PtF2 on Pt(111) was studied in RPBE//rev-vdW-DF2 (remark: the same calculation in rev-vdW-DF2 missed its lab check), where its adsorption energy (negative values indicate binding) equals -1.64 eV and its E_f [reference phases: Pt(s), HF(g), H2(g)] equals 2.23 eV.

Ta(NtBu)(NEt2)3 adsorbed on Si(100)-(2×1), with one F on each dimer atom (coverage 0.42 per nm², intact) was studied in HSE06-D3//r2SCAN+rVV10 (remark: not checked against measurements; at best metastable, as a reacted form is lower in r2SCAN+rVV10), where its E_ads (negative for stable adsorption) equals -0.93 eV.

SiH(NMe2)3 adsorbed on hydroxylated wurtzite ZnO(0001), with 5.6 bridging OH per nm² (coverage 0.92 per nm², intact) was studied in rev-vdW-DF2//r2SCAN+rVV10 (remark: not checked against measurements; the slab has an unscreened polarization field; a bond of the surface opens), where its E_ads (negative for stable adsorption) equals -1.29 eV.

octafluorocyclobutane adsorbed on fluorinated anatase TiO2(101), with 5.2 terminal F and 5.2 bridging F per nm² (coverage 0.86 per nm², intact) was studied in r2SCAN+rVV10 (remark: not checked against measurements), where its E_ads (negative for stable adsorption) equals -0.39 eV.